DFT results

We ran HSE06 hybrid DFT on CaPd3Ge (P4mm) and found that its lowest optical phonon at the zone centre (negative if imaginary) is 92.74 cm⁻¹.